Calculated properties

DD-PBE0 on HSE06 geometries predicts that Siᵢ-Sn_Si in silicon (charge +1, spin 1/2, about Cs symmetry, nucleus: Si with 4 Si at 2.35 to 2.36 Å, 4.5 Å from the atom with the most spin, mean of 2 alike) (remark: this charge is never the stable one) has a net spin on the atom (in its Voronoi cell) of 0.024 electrons.
DD-PBE0 on HSE06 geometries gives the V_Hf defect in hafnium silicate (space group I4₁/amd, no. 141) (charge +1, spin 1/2, about C1 symmetry, nucleus: Hf with 8 O at 2.05 to 2.38 Å, 2.34 Å from the atom with the most spin) (remark: the state is in doubt) a net spin on the atom (in its Voronoi cell) of -0.010 electrons.
PBEsol on HSE06 geometries predicts that P_Si-O_N in β-silicon nitride (space group P6₃/m, no. 176) (charge +1, spin 1/2, on the N site with 3 Si at a mean 1.73 Å, about Cs symmetry, nucleus: Si with 4 N at 1.70 to 1.78 Å, 2.89 Å from the atom with the most spin, mean of 2 alike) (remark: this charge is never the stable one) has a net spin on the atom (in its Voronoi cell) of 0.003 electrons.
PBEsol on HSE06 geometries gives the Fe_Si defect in disilicon dinitride oxide (space group Cmc2₁, no. 36) (charge +1, spin 3/2, about C1 symmetry, nucleus: Si with 1 O at 1.61 Å and 3 N at 1.71 to 1.75 Å, 3.04 Å from the atom with the most spin) (remark: the ground state is unsure) a net spin on the atom (in its Voronoi cell) of 0.018 electrons.